PET-OMat-S (machine-learned potential) predicts that PbMg$_{3}$Se$_{2}$Te$_{2}$ (space group Fmm2) has a lowest optical phonon at the zone centre (negative if imaginary) of 28.91 cm⁻¹.
r2SCAN+D3(BJ)-ATM predicts that C10H8I2N2Pt (space group C2/c) has a calculated smallest direct gap of 1.827 eV.
TASK predicts that langasite-type Sr$_{3}$Al$_{3}$Si$_{2}$NbO$_{14}$ (remark: doubtful) has a hole mass (harmonic mean over directions) of 3.008 m_e.
GLLB-SC predicts that BeO (space group P42/mnm) (-2% uniaxial strain along [100]) has a mean electron mass of 0.60 m_e.
PBEsol predicts that NiPtCo$_{5}$Fe$_{5}$ (space group Imm2) (under biaxial strain of -0.5% in the (001) plane) has a volume of 11.3 Å³/atom.
HSE06 gives ordered Mg$_{0.5}$Cd$_{0.5}$CoNiIn (space group P-4m2) a calculated band gap of 0.00 eV.
r²SCAN predicts that SnPt$_{2}$Cr (space group Fm-3m) (remark: not the ground state) has a lowest optical phonon at the zone centre (negative if imaginary) of 65.19 cm⁻¹.
HSE06 predicts that AgRbSiCl$_{6}$ (space group P312) (1 GPa) has a calculated smallest direct gap of 4.333 eV and a median energy of the optical transitions of 11.09 eV.
PBEsol predicts that Al$_{2}$InSc$_{3}$N$_{6}$ (space group Amm2) (ε_[010] = +2.4%, uniaxial) has a volume of 10.7 Å³/atom.
HSE12s predicts that RuRhCo2Al4 (space group I4/mmm) has a density of states within about 0.2 eV of the Fermi level of 0.140 states/eV per atom, a shear modulus (Hill average) of 149.2 GPa, a Young's modulus (Hill average) of 363.3 GPa, an elastic constant C11 of 411.2 GPa, an elastic constant C12 of 112.5 GPa and an elastic constant C13 of 116.8 GPa.
HSE06+D3 gives H3Se2 (space group P1) (at 1 GPa) a lattice constant a of 4.204 Å, a lattice constant b of 5.483 Å, a lattice constant c of 7.516 Å, a density of 3.224 g/cm³, a mean distance to the nearest neighbour of 1.475 Å and a shortest distance from Se to its first shell of neighbours of 1.466 Å.
When TiO2 (anatase, I41/amd) is measured, the electron mass is 1 m_e (approximate). revTPSS gives titanium dioxide (space group Pnma) a mean electron mass of 3.56 m_e.